Calculated properties

orthorhombic YPb$_{2}$VO$_{6}$ (Amm2, #38) by PBEsol -> E$_{form}$ -2.21 eV/atom
monoclinic Na$_{8}$TiSn$_{3}$O$_{12}$ (C2, #5) by r2SCAN+D3(BJ) (remark: doubtful: it includes the strain energy of another functional's geometry) -> E$_{form}$ -2.16 eV/atom
monoclinic ZrVSe$_{4}$ (Pc, #7) by r²SCAN (remark: doubtful: it includes the strain energy of another functional's geometry) -> E$_{form}$ -1.02 eV/atom
B19 MoIr (Pmma, #51) by PBE -> E$_{form}$ -0.34 eV/atom
LaCu2 (P6/mmm) by PBEsol -> E$_{form}$ -0.17 eV/atom
trigonal Hf$_{3}$Mo$_{2}$WN$_{6}$ (P3, #143) by PBEsol -> E$_{form}$ -1.45 eV/atom
orthorhombic Ti$_{4}$TaMo$_{2}$Al$_{9}$ (Pmmm, #47) by PBE (remark: doubtful: it includes the strain energy of another functional's geometry) -> E$_{form}$ -0.30 eV/atom
monoclinic gallium(III) sulfide by LDA -> E$_{form}$ -0.76 eV/atom [experiment: formation enthalpy -122.8 kcal/mol (298 K)]
orthorhombic YAlSc$_{8}$N$_{10}$ (Cmmm, #65) by revPBE (remark: doubtful: it includes the strain energy of another functional's geometry) -> E$_{form}$ -1.80 eV/atom
monoclinic ordered Sn$_{0.5}$Si$_{0.5}$O$_{2}$ (P2, #3) by r²SCAN -> E$_{form}$ -2.24 eV/atom
PtPd2NiSi4 (Pm) by PET-OMat-S (machine-learned potential) -> E$_{form}$ -0.54 eV/atom
monoclinic ordered GaSb$_{0.4}$P$_{0.4}$As$_{0.2}$ (Pm, #6) by PBEsol -> E$_{form}$ -0.21 eV/atom